Calculated properties

Task: estimate the BEEF-vdW result for monoclinic TiTa$_2$WS$_8$ (space group No. 10).
Answer: electronic density of states near the Fermi level (within about 0.4 eV) 0.485 states/eV per atom